Computed values

Task: estimate the revPBE result for the (1 0 0) Sr$_2$CN$_2$Cl$_2$ surface (C2/m, No. 12) (t$_{film}$ = 4.8 Å).
Answer: electron affinity 1.07 eV

Q: What does PBE0@PBE give for the (11$\bar{2}$0) LaYO$_3$ surface (P3m1, No. 156) (t$_{film}$ = 3.8 Å)?
A: The electron affinity is 0.91 eV.

Q: What does PBE+D3(BJ) give for an isolated sheet of MoSeTe (Pmma, No. 51) (number of layers: 2)?
A: The electron affinity is 3.94 eV.

Q: What does PBE give for the (100) surface of BVS4 (I-4) (10.1 Å film)?
A: The electron affinity is 5.13 eV.